DFT results

[OFR2] Ru2CoAl3 (Cmmm): density of states within about 0.2 eV of the Fermi level = 0.738 states/eV per atom
[sX-LDA] hcp In, relaxed from Cmcm: density of states within about 0.2 eV of the Fermi level = 0.432 states/eV per atom, mean Fermi velocity = 14.14 10⁵ m/s